Computed values

Hf2Ni2GaBi (P-4m2) | PET-OMat-S+D3(BJ) (machine-learned potential) | shear modulus (Hill average) 74.07 GPa | Young's modulus (Hill average) 185.5 GPa | elastic constant C11 219.4 GPa | elastic constant C12 86.01 GPa | elastic constant C13 66.43 GPa | elastic constant C33 247.3 GPa
Lu₃IrCo₂ (P3̄m1) | SevenNet-0 (machine-learned potential) | shear modulus (Hill average) 36.31 GPa | Young's modulus (Hill average) 99.18 GPa | elastic constant C11 167.6 GPa | elastic constant C12 98.42 GPa | elastic constant C13 100.8 GPa | elastic constant C33 171.3 GPa